r²SCAN gives a Zn atom (bonded to 4 O at 1.91 to 2.07 Å) in amorphous InGaZnO4 of low density (4.75 g/cm³) (defect-free, quenched sample 1) (remark: such values missed their lab check; a learned potential made the glass) an electric quadrupole interaction constant C_Q(⁶⁷Zn) of -11.9 MHz and an EFG tensor asymmetry of 0.64.
ωB97M-V/SMD//B3LYP-D4 predicts that the second transition state in the aqueous cleavage of the Si-O bond of Si(OH)-O at a corner of the cube Si8O12, whose other corners bear H (a cluster model of SiO2) by F⁻ (3 further explicit waters, etchant at 1 mol/L, associative path; at this point: Si-O breaks) has a WBI(Si–O_leaving) of 0.21, a charge of the central Si in Knizia's intrinsic atomic orbital scheme of 1.95 e and an intrinsic atomic orbital (IAO) charge of the departing oxygen of -1.03 e.
HSE06-D3(BJ)//r²SCAN+rVV10 predicts that the reaction GeH4(g) + Cl* → H* + GeH3Cl(g) (exchange with a surface group; the two bonds swap partners) at a surface Si atom on chlorine-passivated silicon (111) surface (1.15 nm² simulation cell) (remark: not checked against measurements) has an adsorption energy before reaction, E(adsorbed) − E(separated) of -0.19 eV, an overall reaction energy, from separated reactants to separated products of 0.24 eV, an E_rxn with the gaseous product still adsorbed, relative to the separated reactants of -0.08 eV and an energy of desorption of the gaseous product of 0.33 eV.
r²SCAN-D4//PBE0-D3(BJ) gives the gas-phase reaction Al(OtBu)3 → Al(OH)(OtBu)2 + Me2C=CH2 (remark: not checked against measurements) a ΔH‡_298K for a single step of 226.4 kJ/mol.
harmonic transition-state theory on RPBE//rev-vdW-DF2 gives the step in which adsorbed NH₂ and adsorbed O react to give adsorbed NH and adsorbed OH on Co/Si-terminated CoSi(100) a lg(k_f/s⁻¹) at 200 °C, site-normalised, unit coverages of 2.5, a lg(k_f/s⁻¹) at 300 °C, site-normalised, unit coverages of 4.3, a lg(k_f/s⁻¹) at 400 °C, site-normalised, unit coverages of 5.6 and a log10 k_b (s⁻¹ per site, unit coverages) at 300 °C of 7.5.
ωB97M-V//ωB97X-D3(BJ) gives gaseous Cr(O)HEt (name: ethylhydridooxochromium) (remark: not checked against measurements) an EA (adiabatic) of 1.84 eV.
HSE06 ΔSCF on r²SCAN+rVV10 geometries predicts that a C atom (bonded to H and 2 C; one of 5 alike) of intact adsorbed aniline on bare α-Al2O3(0001) (coverage 0.73 per nm²) has a C 1s core-level binding energy (CLBE, from the surface's pre-adsorption vacuum level, aligned to one measured peak) of 290.80 eV.
PBEsol on r²SCAN geometries predicts that an extra W atom in amorphous Pd80Si20 (relaxed from the largest voids, mean over sites) (remark: not checked against measurements; a learned potential made the glass) has a heat of solution relative to bulk W of 1.21 eV and an E_sol at the TS of the minimum-barrier hop (vs. bulk W) of 2.27 eV.